When AsGa<sub>4</sub>In<sub>2</sub>P<sub>5</sub> in Cm, no. 8 is calculated with PBE+D3(BJ), the average electron effective mass is 0.11 mₑ.

When As<sub>4</sub>Ga<sub>3</sub>In<sub>2</sub>P in R3m, no. 160 (under an applied pressure of 4 GPa) is calculated with PBEsol (remark: doubtful: the gap is so narrow that the bands may be inverted), the average electron effective mass is 0.03 mₑ.

When a free-standing 2D crystal of BrISn is calculated with PBE, the average electron effective mass is 0.29 mₑ.

When a free-standing 2D crystal of S<sub>5</sub>SeW<sub>3</sub> (+2.25% uniaxial strain along the shortest lattice vector, other dimensions fixed) is calculated with r2SCAN, the average electron effective mass is 0.29 mₑ.

We ran GLLB-SC on K2AuAs in Cmcm, no. 63 and found that its average electron effective mass is 0.37 mₑ.

We ran PBEsol on BGaN<sub>3</sub>Sc in P-3m1, no. 164 and found that its average electron effective mass is 0.95 mₑ.

When calcite-type BGaO<sub>3</sub> is calculated with r2SCAN, the average electron effective mass is 0.57 mₑ.

We ran AM05 on AlN<sub>3</sub>ScY in P3m1, no. 156 (remark: doubtful: the gap is so narrow that the bands may be inverted) and found that its average electron effective mass is 0.26 mₑ.

We ran LAK on Ba<sub>3</sub>HfO<sub>9</sub>Ti<sub>2</sub> in P4mm, no. 99 and found that its average electron effective mass is 0.77 mₑ.

We ran GFN1-xTB (tight binding) on GeSi2C3 in P63mc (-2.4% biaxial strain in the (11-20) plane) and found that its average electron effective mass is 0.61 mₑ.

When Mo<sub>2</sub>S<sub>3</sub>Se in P-3m1, no. 164 is calculated with PBE+D3(BJ), the average electron effective mass is 0.68 mₑ.

When CdMgTe<sub>3</sub>Zn in P3m1, no. 156 is calculated with PBE+D3(BJ), the average electron effective mass is 0.10 mₑ.

When Cl<sub>4</sub>Ti in P2/c, no. 13 is calculated with PBE+D3(BJ) (remark: doubtful), the average electron effective mass is 3.76 mₑ.

When In2GaAlN4 in #156 (+1% (0001) biaxial strain) is calculated with MS2, the average electron effective mass is 0.09 mₑ.

We ran PBE on TiZrSi2O8 in I-4m2 (remark: doubtful) and found that its average electron effective mass is 3.81 mₑ.

Experimentally, unstrained AgBr (Fm-3m) has an electron mass of 0.3 m_e (polaron mass, low magnetic field, approximate, cyclotron resonance). When AgBr in Fm-3m (on the lattice of AgCl) is calculated with PBE, the average electron effective mass is 0.19 mₑ.

We ran PBEsol on Ca<sub>2</sub>O<sub>6</sub>PbZr in P4/mmm, no. 123 and found that its average electron effective mass is 0.24 mₑ.

We ran LDA on BiPS<sub>4</sub> in I-4, no. 82 and found that its average electron effective mass is 0.56 mₑ.

We ran PBEsol on MoTe<sub>8</sub>W<sub>3</sub> in P-6m2, no. 187 (ε_[11-20] = +2.4%, uniaxial) (remark: doubtful) and found that its average electron effective mass is 0.49 mₑ.

We ran PBEsol on GaInO<sub>3</sub> in R32, no. 155 (under biaxial strain of +2% in the (0001) plane) and found that its average electron effective mass is 0.16 mₑ.

We ran PBE on H<sub>8</sub>InN<sub>4</sub>Rb in P4/n, no. 85 and found that its average electron effective mass is 0.42 mₑ.

We ran PBE on O<sub>9</sub>Pb<sub>3</sub>SnTi<sub>2</sub> in Pmm2, no. 25 and found that its average electron effective mass is 0.79 mₑ.

When ScInAlN3 in P3m1 is calculated with AM05, the average electron effective mass is 0.52 mₑ.

We ran r2SCAN on BiHf<sub>2</sub>KO<sub>6</sub> in Fm-3m, no. 225 (remark: doubtful) and found that its average electron effective mass is 0.28 mₑ.